First-principles data

Mn2InSn (P4/mmm) by WC (remark: not the ground state) => calculated E_gap 0.00 eV
Bi4As2Se3 (P-3m1) by r²SCAN => hole effective mass (harmonic mean over directions) 0.629 mₑ
Sn4SiGe5 (R3m) by HSE06 => volume 27.3 A^3/atom
CsLa2NaTe4 (P2/m) by r²SCAN (remark: without LO-TO splitting) => highest phonon wavenumber at q = 0 (without LO–TO splitting) 148 cm⁻¹
Nb4Mo3Pt (Pmmm) by GGA-PBEsol => DOS near EF (about ±0.2 eV) 0.721 states/eV per atom, G_VRH 88.27 GPa, polycrystalline Young's modulus (Hill) 235.4 GPa, ν_VRH 0.333, longitudinal wave velocity of the polycrystalline aggregate 5.700 km s⁻¹, polycrystalline transverse sound velocity 2.850 km s⁻¹
Mo2NbSi6 (C222) by r²SCAN => electron-phonon coupling strength λ 0.278, electron MFP at 300 K 7.223 nm
Al6PAs2Sb3 (P3m1), -0.75% isotropic strain within the (0001) plane by r²SCAN => calculated E_gap 0.77 eV
SnHfGe2O8 (Pmmm) by r2SCAN+rVV10 => formation energy from the elements -2.33 eV/atom
Co2ZrSb2 (I4/mmm) by GGA-PBEsol => elastic stiffness constant C13 122.7 GPa, elastic stiffness constant C33 197.2 GPa, elastic stiffness constant C44 20.47 GPa, largest atomic spin magnetic moment 0.532 Bohr magnetons, ν_VRH 0.402, longitudinal wave velocity of the polycrystalline aggregate 4.496 km s⁻¹
PbBe2S3 (P-3m1) by SCAN+rVV10 => calculated E_gap 0.00 eV
Ba4PI5 (C2/m) by r²SCAN => unit-cell edge length a 21.45 Å, lattice constant b 4.926 Å, unit-cell parameter c 9.596 Å, mass per unit volume 4.148 g/cm3, mean nearest-neighbor separation 3.374 Å, lattice angle β of the conventional cell 106.4 deg
TiAlO3 (R-3) by LDA => calculated E_gap 0.00 eV
ZnCu2SiS2Se2 (C2) by GGA-PBEsol => polycrystalline transverse sound velocity 2.637 km s⁻¹, Debye temperature from elastic constants 329.2 K
Fe6WMoSi4 (I4/mmm) by GGA-PBEsol => volume 11.0 A^3/atom
PtFrCl5F (Cm) by optB88-vdW => DOS near EF (about ±0.4 eV) 1.143 states/eV per atom
AlIn3Si2S2 (C2) by DSH => calculated E_gap 1.62 eV
CaZnF5 (C2/c) by PET-MAD-S 1.6 (machine-learned potential) => volume 14.2 A^3/atom
GaCd2CuTe4 (I-42m) by r2SCAN+D3(BJ)-ATM => formation energy from the elements -0.41 eV/atom
Cd7Se5Te2 (R3m) by PET-OMat-S+D3(BJ) (machine-learned potential) => G_VRH 12.90 GPa, polycrystalline Young's modulus (Hill) 35.42 GPa, elastic stiffness constant C11 68.33 GPa, elastic stiffness constant C12 37.28 GPa, elastic stiffness constant C13 33.49 GPa, elastic stiffness constant C33 73.17 GPa
ordered GaP0.25As0.75 (P3m1) by GGA-PBEsol (remark: without LO-TO splitting) => highest phonon wavenumber at q = 0 (without LO–TO splitting) 356 cm⁻¹
AuCs2Br (Cmcm) by PET-MAD-S 1.6 (machine-learned potential) => volume 44.6 A^3/atom
ordered Sn0.25Si0.75 (R3m), +0.8% isotropic strain within the (0001) plane by GFN1-xTB (tight binding) => elastic strain energy 1.275 meV/atom, average in-plane stress (tensile positive) 1.059 GPa
Al6CuIr (P4/mmm) by MACE-MPA-0 (machine-learned potential) => K0 128 GPa
ordered Hf0.5Ti0.5Te2 (P2/m), at 3 gigapascals by HISS+SOC => calculated E_gap 0.00 eV
PbSnCu4Se6 (Cm) by PET-OMat-S (machine-learned potential) => volume 24.5 A^3/atom
YLiCl4 (C2/m) by HSE06+D3 => volume 25.8 A^3/atom
In4AlGa2P7 (Imm2) by HSE06 => average bond length from In to its 4 closest atoms 2.540 Å
Zn6Mg2S5Se3 (P3m1), lattice fixed to that of Cd2Zn6S5Se3 by RS-DDH => calculated direct gap Eg,dir 3.002 eV
MgGa4O7 (C2/c), at 6 GPa by DD-r2SCANH => calculated E_gap 6.43 eV
Al3Cu2 (P-3m1) by HSE03 => DOS near EF (about ±0.2 eV) 0.211 states/eV per atom
Ga2Cu2SeS3 (C2) by r²SCAN => CBM effective mass 0.15 mₑ
B2PAs (P-4m2), at 12 gigapascals by HSE06 => calculated E_gap 1.73 eV